We ran SOGGA on the (100) surface of ScZrSi in P4/nmm (16.0 Å film) and found that its density of states within about 0.2 eV of the Fermi energy is 0.960 states/eV per atom.

When a neutral Ga vacancy (next to 2 N) in Ga5NAs4 in Imm2 (30-atom cell) is calculated with HSE12s, the density of states within about 0.4 eV of the Fermi energy is 0.200 states/eV per atom.

When Mn2VGeN in I4/mcm, no. 140 is calculated with PBEsol+DMFT (remark: doubtful: the result may owe much to the strain of another method's geometry), the highest long-lived on-site d-electron moment in the paramagnetic (PM) phase is 2.634 μB and the maximum equal-time d-shell moment is 3.071 μB.

We ran PET-MAD-S 1.6 (machine-learned potential) on TiIrZn2(100) surface in P2_1/m, no. 11 (9.9 Å thick layer) and found that its surface energy γ is 1.57 J/m^2.

When K4Cu2SbBi in Amm2, no. 38 is calculated with DFT-r2SCAN, the a is 6.295 Å, the lattice parameter b is 10.62 Å and the unit-cell parameter c is 7.972 Å.

When Ti6C3O2 in C2/m, no. 12 is calculated with TM (remark: doubtful: it includes the strain energy of another functional's geometry), the E_form is -1.63 eV per atom.

When Cd incorporated on the Au sublattice in CaPdAuAg in I-4m2, no. 119 (1-in-8 replacement) is calculated with DFT-PBEsol, the energy of substitution is 0.44 eV.

When a free-standing 2D crystal of ZrTiS2Se2 in P2/m, no. 10 (2 ML) is calculated with mBEEF, the ionisation energy is 6.07 eV.